AlGa3N2P2 (space group P3m1), substitutional Se on the N site (next to 1 Al and 3 Ga), 1 out of 8 / r2SCAN / unit cell dimension a 3.607 Å / cell length c 11.68 Å / mean distance between the dopant and its 4 nearest neighbours 2.478 Å / volume change per atom 5.969 %
Nb3TaHf2C6 (space group P-3m1), neutral missing C atom (next to 6 Nb), 48-atom simulation cell / r2SCAN / mean density of states in a window of roughly ±0.4 eV centred on EF 0.294 states/eV per atom
Y5Ge4 (space group C2/m) / HSE06 / enthalpy of formation -0.92 eV/atom
SnAuCa4N2 (space group Amm2), (110) facet, thickness t = 7.1 Å / LDA / E_surf 1.35 J m⁻²
Na6OTe2 (space group P-3m1) / DD-r2SCANH / calculated largest gap near EF 3.141 eV / calculated ε(lowest unoccupied) − ε(highest occupied) 3.141 eV
MnCo2 (space group Cmcm), (001) surface, 3.9 Å film / r2SCAN (remark: doubtful) / vacuum work function 4.75 eV
SnMg4SiO8 (space group P3m1), neutral missing Mg atom (site 2 of 2), 42-atom simulation cell / SCAN / calculated largest gap near EF 2.805 eV / calculated ε(lowest unoccupied) − ε(highest occupied) 0.288 eV
ZrI2, nanosheet / LDA / EA 3.96 eV
Ag5Au (space group P4/mmm), (110) facet, thickness t = 8.2 Å / PBEsol / E_surf 1.16 J m⁻²
Zr4Se7S (space group R3m) / HSE06 / calculated bandgap 0.68 eV
SnGaAg2Sr (space group Imm2), (010) facet, thickness t = 9.0 Å / r2SCAN+SOC / E_surf 0.81 J m⁻²
AgPd4La2Si3 (space group P-4m2), substitutional Cu on the Pd site (site 2 of 3), 1 out of 16 / PET-OMat-S (machine-learned potential) / energy of substitution 0.97 eV